Calculated properties

| formula | system | functional | shortest bond from adsorbate Si to surface Pt [Å] | longest Si-H bond length within the adsorbate [Å] | longest Si-Si bond length within the adsorbate [Å] |
|---|---|---|---|---|---|
| SiH3SiHSiH3 adsorbed on Si-terminated PtSi(011) (axes b < a < c) precovered with 5.1 F per nm² | 1.58 nm² cell | rev-vdW-DF2 | 2.51 | 1.50 | 2.37 |